4H-SiC, H–P defect pair (H_i–P_Si), on the quasi-cubic site of Si, net spin 0 μB at charge +2 and 1 μB at charge +1, in a metastable form at charge +1
functional: HSE06
remark: one charge is never the lowest (negative U); it has rearranged away from the named sites; the pair isn't bound at some charges; such energies were too low in their lab check
vertical electron photoionization energy of the defect in charge state +1: 1.71 eV
vertical transition energy for radiative hole capture, initial charge state +1: 1.44 eV

monoclinic ZrO2 (#14), F interstitial defect (F_i), net spin 2 μB at charge +1 and 1 μB at charge 0, in a metastable form at charge +1
functional: HISS
remark: the same atoms are lower as another defect; the host also self-traps holes; such values missed their lab check
optical ionization energy (vertical) for hole detrapping from charge +1: 2.17 eV

beta-Si3N4, Ir interstitial defect (Ir_i), net spin 0 μB at charge -1 and 1 μB at charge -2
functional: DD-r2SCAN
remark: one charge is never the lowest (negative U); such values missed their lab check
vertical electron photoionization energy of the defect in charge state -2: 2.96 eV
vertical transition energy for radiative hole capture, initial charge state -2: 3.99 eV

α-Al2O3 (R-3c), Rh on Al's site, net spin 1 μB at charge -3 and 0 μB at charge -4
functional: HSE06
remark: one charge is never the lowest (negative U); an unsure charge correction; such energies were too low in their lab check
vertical electron photoionization energy of the defect in charge state -4: 2.45 eV
vertical transition energy for radiative hole capture, initial charge state -4: 5.66 eV

hexagonal GaN, W interstitial defect (W_i), net spin 2 μB at charge +2 and 1 μB at charge +1, in a metastable form at charge +2
functional: r2SCAN
remark: such energies were too low in their lab check
vertical electron photoionization energy of the defect in charge state +1: 1.84 eV
vertical transition energy for radiative hole capture, initial charge state +1: 0.53 eV
optical ionization energy (vertical) for hole detrapping from charge +2: 2.36 eV

InGaZnO4 (P2/m), Al on Zn's site next to a vacancy of O, with its cations ordered, on the O site with 3 In + 1 Zn neighbours at a mean 2.12 Å, net spin 1 μB at charge +2 and 0 μB at charge +1, in a metastable form at charge +1
functional: HISS
remark: one charge is never the lowest (negative U); the pair isn't bound at some charges; such values missed their lab check
vertical electron photoionization energy of the defect in charge state +1: 2.01 eV
vertical transition energy for radiative hole capture, initial charge state +1: 2.03 eV
optical ionization energy (vertical) for hole detrapping from charge +2: 4.02 eV

Si2N2O (Cmc21), vacancy of N, net spin 0 μB at charge -1 and 1 μB at charge -2
functional: HISS
remark: such values missed their lab check
vertical electron photoionization energy of the defect in charge state -2: 1.64 eV
vertical transition energy for radiative hole capture, initial charge state -2: 5.79 eV

monoclinic HfO2, Li interstitial defect (Li_i), net spin 0 μB at charge +1 and 1 μB at charge 0
functional: HSE06
remark: one charge is never the lowest (negative U); such energies were too low in their lab check
vertical electron photoionization energy of the defect in charge state 0: 1.28 eV